Simulation summary

| compound | space group | system | functional | theoretical VBM–CBM gap [eV] |
|---|---|---|---|---|
| BaPbZr<sub>2</sub>O<sub>6</sub> | Amm2 | +4.5% equibiaxial strain in (001), other strain components zero | DFT (PBE) | 3.03 |